Q: What does transition-state theory on optB88-vdW//r2SCAN+rVV10 (no better than guessing on published processes) give for the initial uptake of tricarbonyl(2,3-dimethylbutadiene)ruthenium after the inhibitor butanethiol (100 Pa; a layer with a one-molecule gap in each cell wherever it stays) on bare Cu(111) versus methylated amorphous SiO2 (a model of SiOCH), with 2.8 Si-CH3 and 1.4 OH per nm² (precursor at 10 Pa) (remark: r2SCAN+rVV10 missed its lab check on sticking probabilities; first steps on ideal surfaces, not a film's selectivity; one patch of a glass that a learned potential made; the slab may have a lower form; this approach missed its lab check on selectivity; uptake on Cu(111) is rough; uptake on SiOCH may be too low)?
A: The log10 of the uptake selectivity for Cu(111) over SiOCH (ratio of rates) at 150 °C is -22.1.